Computed values

At the PBEsol ΔSCF on r2SCAN+rVV10 geometries level, a C atom (in C5H5Ru; bonded to H, 2 C and Ru; one of 5 alike) of the adsorbed product of the step RuCp2 → Ru(C5H5)* + C5H5* on adsorbate-free Ru(0001) (coverage 0.99 per nm²) (remark: its lab check passed, but had no case like this; the product may have lower forms) shows a core-level C 1s binding energy (from the Fermi level, calibrated to one measured line) of 284.58 eV.
According to r2SCAN+rVV10, Co(acac)2 adsorbed on bare Cu(111) (coverage 0.67 per nm², intact) (remark: this method missed its lab check) has an adsorption energy (negative if bound) of -1.99 eV.